First-principles data

adsorbate-free buckled-dimer Si(100)-p(2×2) surface, one impact of a neutral 50 eV Ar atom, θi = 0° from the normal, aim point 0.1 Å off the topmost Si, impact parameter b = 0.10 Å (top Si) and 1.82 Å (Si, 1.4 Å deep), T_slab = 0 K, depth = 0 at the topmost host atom, positive downward | r²SCAN molecular dynamics (remark: one trajectory, not a mean) | projectile kinetic energy Ek at time 0.8 fs: 49.99 eV | projectile kinetic energy Ek at time 5 fs: 49.82 eV | projectile kinetic energy Ek at time 9.2 fs: 48.91 eV | projectile kinetic energy Ek at time 13.5 fs: 45.98 eV | projectile kinetic energy Ek at time 18.1 fs: 25.03 eV | projectile kinetic energy Ek at time 19.2 fs: 16.67 eV
graphite (0001), one impact of a neutral 56 eV Ar atom, 0° off-normal, 0 K slab, initial line of flight 0.70 and 0.72 Å from two C atoms of the top layer, depth z positive into the slab from the outermost host atom | r²SCAN molecular dynamics (remark: the total energy wasn't well conserved; one trajectory, not a mean) | projectile kinetic energy Ek at time 0.8 fs: 56.02 eV | projectile kinetic energy Ek at time 4.7 fs: 55.67 eV | projectile kinetic energy Ek at time 8.7 fs: 52.86 eV | projectile kinetic energy Ek at time 13 fs: 41.25 eV | projectile kinetic energy Ek at time 17 fs: 23.40 eV | projectile kinetic energy Ek at time 18.2 fs: 18.64 eV
bare W(110), one impact of a neutral 5 eV F atom, incident along the normal, aimed at a point 0.1 Å from the highest W atom, on a line that passes 0.10 Å from W at the top and 1.48 Å from W 2.1 Å below the top, slab at 0 K, at the moment of the greatest force on the projectile | r²SCAN molecular dynamics (remark: the total energy wasn't well conserved; one trajectory, not a mean) | E_kin,proj: 0.12 eV
clean (111)-oriented platinum surface, one impact of a neutral 4 eV Xe atom, incidence angle 45° from the surface normal, impact parameters 1.40 and 1.12 Å to two top-layer Pt atoms, slab at 0 K, depth measured from the topmost host atom, positive inward | r²SCAN molecular dynamics (remark: one trajectory, not a mean) | projectile kinetic energy Ek at time 160.8 fs: 1.96 eV | projectile kinetic energy Ek at time 172.8 fs: 1.90 eV | projectile kinetic energy Ek at time 244.8 fs: 2.47 eV | projectile kinetic energy Ek at time 316.8 fs: 2.54 eV | projectile kinetic energy Ek at time 352.8 fs: 2.51 eV | projectile kinetic energy Ek at time 424.8 fs: 2.45 eV